Computed values

rhombohedral CaZrN₂ [No. 166] | r2SCAN meta-GGA | pressure coefficient of the band gap dE_g/dP -8.3 meV/GPa | calculated bandgap volume deformation potential α_V 1.45 eV | calculated a_V (lowest direct gap) 2.12 eV | modulus of hydrostatic compression 175 GPa
Hg4OF6 [P63mc] | r2SCAN meta-GGA | pressure coefficient of the band gap dE_g/dP 0.5 meV/GPa | calculated bandgap volume deformation potential α_V -0.05 eV | calculated a_V (lowest direct gap) -0.05 eV | modulus of hydrostatic compression 97.2 GPa
monoclinic CsReOF₆ [No. 14] | r2SCAN meta-GGA | pressure coefficient of the band gap dE_g/dP 14.0 meV/GPa | calculated bandgap volume deformation potential α_V -0.20 eV | calculated a_V (lowest direct gap) -0.12 eV | modulus of hydrostatic compression 14.6 GPa
KCdAsO4 [R-3] | r2SCAN meta-GGA | pressure coefficient of the band gap dE_g/dP 54.1 meV/GPa | calculated bandgap volume deformation potential α_V -3.22 eV | calculated a_V (lowest direct gap) -3.97 eV | modulus of hydrostatic compression 59.5 GPa